According to DFT (LDA), orthorhombic Sn₂SiGe₃ (Imm2, orthorhombic) has a N(E) within ~0.2 eV of EF of 0.085 states/eV per atom. According to PET-OMat-S (machine-learned potential), tetragonal strontium zinc platinum germanide SrZn₂PtGe (I4mm, tetragonal) (remark: without LO-TO splitting) has a top zone-centre optical mode of 209 1/cm.